Calculated properties

Formula; Space group; Case; Theory; Remark; Energy of formation [eV per atom]; lab value
orthorhombic LaSO; #64; -; r²SCAN; -; -3.0; -
Cu3Au-type SnNi3; -; -; GGA-PBEsol; -; -0.2; SnNi3 (MgCd3 type, P63/mmc): formation enthalpy -24.6 kcal/mol (298 K)
rhombohedral Hf2CoIrNi2Si6; #160; 1 + 1 superlattice; GGA-PBEsol; -; -0.6; -
monoclinic Hf4Co2NiPt; #6; 1 + 1 superlattice; r²SCAN; -; -0.6; -
orthorhombic Mo4Co2CuNi; #25; 2 + 2 superlattice; r²SCAN; -; 0.2; -
L12 TiZn3; Pm-3m; -; OFR2; doubtful: it includes the strain energy of another functional's geometry; -0.2; -
monoclinic ordered Hf0.5Zr0.5Ge; #11; 4 + 4 superlattice; GGA-PBEsol; -; -0.8; -
rhombohedral CuSbTe2; #166; -; GGA-PBEsol; -; 0.2; -